1. tantalum-doped WS₂ with a dopant concentration of 10^20.5 cm⁻³, annealed at 425 °C after growth at 950 °C, an anion share of 0.3 and a hydrogen partial pressure of 10^−3.5 bar: our DFT code (r2SCAN) (remark: hydrogen from H2 or its compound with the anion, whichever gives it the lower chemical potential; an upper limit) log10 of the compensating charge concentration in cm⁻³ 12
2. CuGaS₂ doped to 10^17.5 cm⁻³ with beryllium, grown at 950 °C in 10^−1.5 bar of hydrogen with anion and copper shares of 1 and 1 respectively, and subsequently annealed at 375 °C: VASP (PBEsol) (remark: hydrogen from H2 or its compound with the anion, whichever gives it the lower chemical potential) log10 of the compensating charge concentration in cm⁻³ 18.16, thermodynamic supersaturation -0.808 eV
3. BAs:Be ([Be] = 10^18.45 cm⁻³, growth temperature 900 °C, anion share 1): VASP (PBEsol with hybrid band edges) (remark: an upper limit) log10 of the compensating charge concentration in cm⁻³ 12
4. silicon alloyed with 5% germanium and grown at 700 °C with 10^19.23 boron atoms per cubic centimeter: VASP (PBEsol) (remark: an upper limit) log10 of the compensating charge concentration in cm⁻³ 12
5. CuGaO2, doped with 10^18.5 cm⁻³ Zn, grown at 700 °C with anion share 1 and copper share 0.5: our DFT code (r2SCAN) log10 of the compensating charge concentration in cm⁻³ 13.47, thermodynamic supersaturation -0.413 eV
6. GaSb–AlSb alloy (12% AlSb) doped with Zn to 10^18.85 cm⁻³ and grown at 550 °C at anion share 0: our DFT code (r2SCAN) (remark: an upper limit) log10 of the compensating charge concentration in cm⁻³ 12
7. GaP, doped with 10^16.75 cm⁻³ Zn, grown at 850 °C with anion share 0.3 and 10^−1 bar of hydrogen, annealed at 550 °C: HSE (33% exact exchange) defect energies in mass action (remark: an upper limit) log10 of the compensating charge concentration in cm⁻³ 12
8. GaAs:Zn ([Zn] = 10^17 cm⁻³, growth temperature 875 °C, anion share 0.45): our DFT code (r2SCAN) (remark: an upper limit) log10 of the compensating charge concentration in cm⁻³ 12